RhCu (Amm2)
functional: HSE06 hybrid DFT
density of electronic states g(E) within roughly 0.2 eV on either side of the Fermi level: 0.734 states/eV per atom

ordered Sn1.5Ge1.5Pb (R3m)
functional: HSE06 hybrid DFT
density of electronic states g(E) within roughly 0.2 eV on either side of the Fermi level: 0.068 states/eV per atom

Si2Ge3C (Imm2), [010], [100] shear strain component = +1.5%
functional: r2SCAN meta-GGA
density of electronic states g(E) within roughly 0.2 eV on either side of the Fermi level: 0.025 states/eV per atom
energy relative to the unstrained structure: 0.722 meV atom⁻¹
shearing stress: 0.863 GPa

NiAs-type TiSe (P6_3/mmc), biaxial ε∥ = -1%, (11-20) plane
functional: r2SCAN+rVV10
density of electronic states g(E) within roughly 0.2 eV on either side of the Fermi level: 0.602 states/eV per atom
mean Fermi speed: 2.428 10⁵ m/s
energy relative to the unstrained structure: 2.360 meV atom⁻¹
mean in-plane stress (negative in compression): -2.158 GPa

NbIn2 (P4/mmm)
functional: vdW-DF-C09
density of electronic states g(E) within roughly 0.2 eV on either side of the Fermi level: 0.375 states/eV per atom
mean Fermi speed: 5.804 10⁵ m/s
ħω_p (directional average): 4.252 eV
intraband plasma energy for polarisation parallel to the basal plane: 4.926 eV
Drude ħω_p (c-axis component): 2.388 eV
directionally averaged resistivity–mean free path product: 18.34 10⁻¹⁶ Ω m²

Ta3Zr3CN2 (P3m1), on the lattice of Ta3Nb3CN2
functional: r2SCAN meta-GGA
density of electronic states g(E) within roughly 0.2 eV on either side of the Fermi level: 0.471 states/eV per atom

HfVN2 (I41/amd)
functional: DFT (PBEsol)
remark: not the ground state
density of electronic states g(E) within roughly 0.2 eV on either side of the Fermi level: 0.712 states/eV per atom
spin polarization near the Fermi level: 41.40 %
largest on-site spin moment: 0.811 μB

LaCuGa2Al (Imm2)
functional: optB88-vdW
density of electronic states g(E) within roughly 0.2 eV on either side of the Fermi level: 0.267 states/eV per atom

Hf2N (Pnnm)
functional: DFT (PBEsol)
density of electronic states g(E) within roughly 0.2 eV on either side of the Fermi level: 0.434 states/eV per atom

TaInS2 (P-6m2)
functional: HSE06 hybrid DFT
density of electronic states g(E) within roughly 0.2 eV on either side of the Fermi level: 0.333 states/eV per atom
mean Fermi speed: 5.103 10⁵ m/s

ScAgSi (P-6m2)
functional: HSE06 hybrid DFT
density of electronic states g(E) within roughly 0.2 eV on either side of the Fermi level: 0.373 states/eV per atom
mean Fermi speed: 6.394 10⁵ m/s
arithmetic mean of the Voigt and Reuss shear moduli: 59.23 GPa
polycrystalline Young's modulus (Hill): 149.4 GPa
second-order elastic constant C11: 213.0 GPa
second-order elastic constant C12: 84.49 GPa

AlAgCu4 (F-43m)
functional: DFT-LDA
density of electronic states g(E) within roughly 0.2 eV on either side of the Fermi level: 0.417 states/eV per atom

Cu8Ga (I4/mmm)
functional: r2SCAN+rVV10
density of electronic states g(E) within roughly 0.2 eV on either side of the Fermi level: 0.292 states/eV per atom

Ti3Mo2Co (P4/mmm)
functional: LAK
density of electronic states g(E) within roughly 0.2 eV on either side of the Fermi level: 0.999 states/eV per atom
spin polarization near the Fermi level: -11.85 %
largest on-site spin moment: 1.447 μB

Sc2CSb (P6_3/mmc)
functional: HSE06 hybrid DFT
density of electronic states g(E) within roughly 0.2 eV on either side of the Fermi level: 0.236 states/eV per atom
arithmetic mean of the Voigt and Reuss shear moduli: 60.34 GPa
polycrystalline Young's modulus (Hill): 152.7 GPa
second-order elastic constant C11: 189.5 GPa
second-order elastic constant C12: 73.64 GPa
second-order elastic constant C13: 62.74 GPa

Ti4GaSi (I422)
functional: DFT-LDA
density of electronic states g(E) within roughly 0.2 eV on either side of the Fermi level: 0.865 states/eV per atom

TlPd5As (P4/mmm)
functional: HSEsol
density of electronic states g(E) within roughly 0.2 eV on either side of the Fermi level: 0.125 states/eV per atom

AgCuMn2O4 (P-6m2)
functional: HSE03
remark: not the ground state
density of electronic states g(E) within roughly 0.2 eV on either side of the Fermi level: 0.216 states/eV per atom
spin polarization near the Fermi level: 100 %
largest on-site spin moment: 3.790 μB

TiNbVW (F-43m), biaxial ε∥ = -1.5%, (001) plane
functional: optB88-vdW
density of electronic states g(E) within roughly 0.2 eV on either side of the Fermi level: 1.659 states/eV per atom
mean Fermi speed: 3.822 10⁵ m/s
energy relative to the unstrained structure: 5.599 meV atom⁻¹
mean in-plane stress (negative in compression): -4.063 GPa

In2Ga2N3As (Pmm2), biaxial ε∥ = +2.4%, (010) plane
functional: HSE03
density of electronic states g(E) within roughly 0.2 eV on either side of the Fermi level: 0.085 states/eV per atom
energy relative to the unstrained structure: 12.86 meV atom⁻¹
mean in-plane stress (negative in compression): 5.307 GPa

Ti7InN2 (Fm-3m)
functional: AM05
density of electronic states g(E) within roughly 0.2 eV on either side of the Fermi level: 1.074 states/eV per atom

TiVGe (Pmmn)
functional: r2SCAN meta-GGA
density of electronic states g(E) within roughly 0.2 eV on either side of the Fermi level: 0.528 states/eV per atom

TaCuGeSi (P4/nmm)
functional: DFT (PBEsol)
density of electronic states g(E) within roughly 0.2 eV on either side of the Fermi level: 0.231 states/eV per atom
arithmetic mean of the Voigt and Reuss shear moduli: 93.90 GPa
polycrystalline Young's modulus (Hill): 238.4 GPa
second-order elastic constant C11: 282.3 GPa
second-order elastic constant C12: 132.9 GPa
second-order elastic constant C13: 115.7 GPa

Sc2SbSe (P-6m2)
functional: HSE06 hybrid DFT
density of electronic states g(E) within roughly 0.2 eV on either side of the Fermi level: 0.361 states/eV per atom
mean Fermi speed: 5.356 10⁵ m/s